According to PBE0-D3(BJ)//ωB97X-D3(BJ), gaseous Hf(OMe)4(NHMe2) (name: (dimethylamine)tetramethoxohafnium) (remark: not checked against measurements) has a vertical ionization potential of 8.61 eV. According to B2GP-PLYP-D3(BJ)//ωB97X-D3(BJ), gaseous RuO4 (name: ruthenium tetroxide) (remark: the double hybrid and the other functionals disagree) has a vertical ionization potential of 14.03 eV. At the CCSD(T)//ωB97X-D3(BJ) level, gaseous Se(NCO)2 (name: bis(isocyanato)selenium) (remark: not checked against measurements) shows a vertical ionization potential of 9.26 eV, an AIE of 8.85 eV, an adiabatic electron affinity EA_ad of 2.25 eV and a vertical photodetachment energy of the anion of 3.99 eV. At the CCSD(T)//ωB97X-D3(BJ) level, gaseous CClBr2I (name: dibromochloroiodomethane) shows a vertical ionization potential of 9.68 eV. According to B2GP-PLYP-D3(BJ)//ωB97X-D3(BJ), gaseous HfI(NMe2)3 (name: tris(dimethylamido)iodohafnium) (remark: not checked against measurements) has a vertical ionization potential of 8.07 eV and an AIE of 7.48 eV. According to ωB97M-V//ωB97X-D3(BJ), gaseous HfI3 (name: hafnium triiodide) (remark: not checked against measurements) has a vertical ionization potential of 7.49 eV and an AIE of 7.39 eV. According to B2GP-PLYP-D3(BJ)//ωB97X-D3(BJ), gaseous Zn(tBu) (name: (tert-butyl)zinc) (remark: not checked against measurements) has a vertical ionization potential of 6.66 eV, an AIE of 6.53 eV, an EA_vert of 0.75 eV, an adiabatic electron affinity EA_ad of 0.83 eV and a vertical photodetachment energy of the anion of 0.90 eV. At the ωB97M-V//ωB97X-D3(BJ) level, gaseous MnI(CO)5 (name: pentacarbonyliodomanganese) (remark: not checked against measurements; the double hybrid and the other functionals disagree) shows a vertical ionization potential of 8.42 eV and an AIE of 8.17 eV. At the ωB97M-V//ωB97X-D3(BJ) level, gaseous Ga(OSiH3) (name: (siloxo)gallium) (remark: not checked against measurements) shows a vertical ionization potential of 10.17 eV and an AIE of 9.71 eV. According to r2SCAN-D4//ωB97X-D3(BJ), gaseous Al(GeH3)Cl2 (name: dichloro(germyl)aluminium) (remark: not checked against measurements) has a vertical ionization potential of 10.03 eV, an AIE of 9.23 eV, an EA_vert of 0.40 eV, an adiabatic electron affinity EA_ad of 1.42 eV and a vertical photodetachment energy of the anion of 2.36 eV. At the CCSD(T)//ωB97X-D3(BJ) level, gaseous CuCl(PH3) (name: chloro(phosphine)copper) (remark: not checked against measurements) shows a vertical ionization potential of 9.58 eV, an AIE of 9.59 eV, an adiabatic electron affinity EA_ad of 0.07 eV and a vertical photodetachment energy of the anion of 0.62 eV. According to r2SCAN-D4//ωB97X-D3(BJ), gaseous CFCl2I (name: dichlorofluoroiodomethane) (remark: this method's mean absolute error is over its lab check's limit) has a vertical ionization potential of 9.73 eV. According to B2GP-PLYP-D3(BJ)//ωB97X-D3(BJ), gaseous GeCl2(OiPr) (name: dichloro(isopropoxo)germanium) (remark: not checked against measurements) has a vertical ionization potential of 8.85 eV, an EA_vert of 2.37 eV, an adiabatic electron affinity EA_ad of 3.49 eV and a vertical photodetachment energy of the anion of 4.32 eV. At the r2SCAN-D4//ωB97X-D3(BJ) level, gaseous Si(SiH3)Cl3 (name: trichloro(silyl)silane) (remark: this method's mean absolute error is over its lab check's limit) shows a vertical ionization potential of 10.23 eV. According to B2GP-PLYP-D3(BJ)//ωB97X-D3(BJ), gaseous OsO3F2 (name: difluorotrioxoosmium) (remark: not checked against measurements; the double hybrid and the other functionals disagree) has a vertical ionization potential of 15.09 eV. At the PBE0-D3(BJ)//ωB97X-D3(BJ) level, gaseous YH3 (name: yttrium trihydride) (remark: not checked against measurements) shows a vertical ionization potential of 9.22 eV, a first adiabatic ionization energy (cation relaxes to a rearranged structure) of 7.31 eV, an EA_vert of 0.69 eV, an adiabatic electron affinity EA_ad of 0.90 eV and a vertical photodetachment energy of the anion of 1.01 eV. At the r2SCAN-D4//ωB97X-D3(BJ) level, gaseous SiEt (name: ethylsilicon) (remark: not checked against measurements) shows a vertical ionization potential of 7.18 eV, an AIE of 6.86 eV, an EA_vert of 1.00 eV and a vertical photodetachment energy of the anion of 1.13 eV. According to r2SCAN-D4//ωB97X-D3(BJ), gaseous TiMeCl (name: chloro(methyl)titanium) (remark: not checked against measurements) has a vertical ionization potential of 7.53 eV, an AIE of 7.26 eV and an EA_vert of 0.73 eV. According to PBE0-D3(BJ)//ωB97X-D3(BJ), gaseous CrCl4 (name: chromium tetrachloride) (remark: not checked against measurements) has a vertical ionization potential of 10.47 eV, an AIE of 10.33 eV, an EA_vert of 3.29 eV, an adiabatic electron affinity EA_ad of 4.02 eV and a vertical photodetachment energy of the anion of 4.64 eV. At the ωB97M-V//ωB97X-D3(BJ) level, gaseous AlF2(NH2) (name: amidodifluoroaluminium) shows a vertical ionization potential of 10.80 eV. At the CCSD(T)//ωB97X-D3(BJ) level, gaseous SnBr2I (name: dibromoiodotin) (remark: not checked against measurements) shows a vertical ionization potential of 8.67 eV, an AIE of 8.00 eV and an adiabatic electron affinity EA_ad of 4.01 eV. According to PBE0-D3(BJ)//ωB97X-D3(BJ), gaseous Cu(PMe3) (name: (trimethylphosphine)copper) (remark: not checked against measurements) has a vertical ionization potential of 5.21 eV, an AIE of 5.11 eV, an electron affinity (adiabatic, anion in loosely held pieces) of 0.52 eV and a vertical detachment energy of the anion (weakly bound fragments) of 1.30 eV. According to CCSD(T)//ωB97X-D3(BJ), gaseous BMe2(NH2) (name: aminodimethylborane) has a vertical ionization potential of 10.60 eV. At the ωB97M-V//ωB97X-D3(BJ) level, gaseous RuO2Cl2 (name: dichlorodioxoruthenium) (remark: not checked against measurements; unsure, as CCSD(T) disagrees; the double hybrid and the other functionals disagree) shows a vertical ionization potential of 10.66 eV. According to ωB97M-V//ωB97X-D3(BJ), gaseous S2F10 (name: disulfur decafluoride) (remark: probably too low, as the hole spreads too widely) has a vertical ionization potential of 13.17 eV. According to PBE0-D3(BJ)//ωB97X-D3(BJ), gaseous PtOBr (name: bromooxoplatinum) (remark: not checked against measurements; a ground state's spin is unsure) has a vertical ionization potential of 10.11 eV, an AIE of 10.10 eV, an EA_vert of 2.89 eV and an adiabatic electron affinity EA_ad of 3.47 eV. According to PBE0-D3(BJ)//ωB97X-D3(BJ), gaseous Ti(OiPr)3 (name: triisopropoxotitanium) (remark: not checked against measurements) has a vertical ionization potential of 6.62 eV, an AIE of 6.29 eV, an adiabatic electron affinity EA_ad of -0.04 eV and a vertical photodetachment energy of the anion of 0.08 eV. At the CCSD(T)//ωB97X-D3(BJ) level, gaseous ZrF(OH)2 (name: fluorodihydroxozirconium) (remark: not checked against measurements) shows a vertical ionization potential of 7.06 eV, an AIE of 6.86 eV, an EA_vert of 0.51 eV, an adiabatic electron affinity EA_ad of 0.60 eV and a vertical photodetachment energy of the anion of 0.91 eV. According to r2SCAN-D4//ωB97X-D3(BJ), gaseous Al(CH2Ph)Cl2 (name: (benzyl)dichloroaluminium) (remark: this method's mean absolute error is over its lab check's limit) has a vertical ionization potential of 8.45 eV. At the ωB97M-V//ωB97X-D3(BJ) level, gaseous ZnCl2(OMe2) (name: dichloro(dimethyl ether)zinc) (remark: not checked against measurements) shows a vertical ionization potential of 10.78 eV, an AIE of 10.09 eV, an electron affinity (adiabatic, anion in loosely held pieces) of 0.63 eV and a vertical detachment energy of the anion (weakly bound fragments) of 2.57 eV. At the ωB97M-V//ωB97X-D3(BJ) level, gaseous TaCl2Br2 (name: dibromodichlorotantalum) (remark: not checked against measurements) shows a vertical ionization potential of 7.55 eV, an AIE of 7.15 eV, an EA_vert of 1.78 eV, an adiabatic electron affinity EA_ad of 2.08 eV and a vertical photodetachment energy of the anion of 2.43 eV. According to r2SCAN-D4//ωB97X-D3(BJ), gaseous CoBr2 (name: cobalt dibromide) (remark: not checked against measurements) has a vertical ionization potential of 9.56 eV, an EA_vert of 2.59 eV, an adiabatic electron affinity EA_ad of 2.61 eV and a vertical photodetachment energy of the anion of 2.75 eV.